Formula & Symmetry & Case & Functional & Remark & Surface energy σ [J/m^2] \\
\hline
Nb3CN2 & Immm & (001) surface, 9.5 Å film & LDA (VWN) & doubtful: it includes the strain energy of another functional's geometry & 2.27 \\